Simulation summary

- Ga₂SiSe (Pmm2): HSEsol (remark: doubtful: it includes the strain energy of another functional's geometry) energy relative to the I-42d order 7.942 meV/atom
- lithium aluminum oxide (LiAlO₂) (Cm): vdW-DF-C09 (remark: doubtful: it includes the strain energy of another functional's geometry) energy relative to the I-42d order 131.4 meV/atom